Simulation summary

formula	symmetry	system	theory	remark	magnetic moment [μB/atom]
B2 MnNi	Pm-3m	at 10 gigapascals	DFT (PBEsol)	-	2.13
SbVTe4	-	sheet, -1.5% in-plane uniaxial strain perpendicular to the shortest lattice vector	DFT (PBEsol)	-	0.16
Ni2FeMn	Pmmm	-3.6% uniaxial deformation along [001]	DFT (PBE)	-	1.77
calcium manganate (CaMnO3)	P6_3/mmc	-	DFT (r2SCAN)	not the ground state	0.60
NiCoF4	P2_1/c	-2.25% uniaxial deformation along [010]	DFT (PBEsol)	-	0.00
GaFe3O6	R3	(0001) in-plane biaxial strain of +0.5%	DFT (LDA)	-	0.50
TaTi2KO6	P4mm	-	HSEsol	not the ground state	0.20
Al2Fe6C	P4/mmm	-	DFT (PBE)	-	1.12
FeAuTe2	Cm	-	DFT (PBEsol)	-	0.00
CoKO2	Cmme	(110) in-plane biaxial strain of +2%	LDA+U	-	0.00
InTi	Pm-3m	same cell size and shape as HfIn	DFT (r2SCAN)	-	0.65
Co2RbCs2F9	P6_3/mmc	-	PBE+U	-	0.57